First-principles data

Ir(111) (clean surface), surface Ir atom (bonded to 9 Ir, and to Xe of the adsorbate; level with the adsorbate-free surface's top heavy atom) beside reacted XeF2 (split into Xe (on Ir) and 2 × F (on Ir)), surface concentration Γ = 0.98 nm⁻² by PBEsol ΔSCF on r2SCAN+rVV10 geometries (remark: its lab check passed, but had no case like this; other products may be lower) -> core-level Ir 4f7/2 binding energy (from the Fermi level, calibrated to one measured line) 60.38 eV, core-level Ir 4f7/2 binding-energy shift (relative to the substrate's own line) -0.42 eV